## triclinic CuI3 (P-1), neutral vacancy on the I sublattice (site 1 of 3), supercell size: 32 atoms, chemical potential limit: Cu-rich
DFT-HSE06 results
remark: doubtful: it includes the strain energy of another functional's geometry
defect formation energy: -0.2 eV

## monoclinic Mo2N3 (Cm)
DFT-PBEsol results
lowest optical phonon at the zone centre (negative if imaginary): 160.2 cm⁻¹